Simulation summary

| crystal | functional | remark | electronic reaction energy [eV] | reaction free energy with each gas at 1 bar (200 °C) [eV] | reaction free energy with each gas at 1 bar (300 °C) [eV] | reaction free energy with each gas at 1 bar (400 °C) [eV] |
|---|---|---|---|---|---|---|
| reaction 1/3 [CuCl]3(g) + 1/2 CH3CH2OH(g) → Cu(s) + 1/2 CH3CHO(g) + HCl(g) | r²SCAN+rVV10//rev-vdW-DF2 | this method missed its lab check, putting depositions too far uphill | 0.17 | -0.34 | -0.42 | -0.51 |